Calculated properties

1. beryllium magnesium selenide BeMgSe2 (space group P-4m2): TASK computed band gap 4.3 eV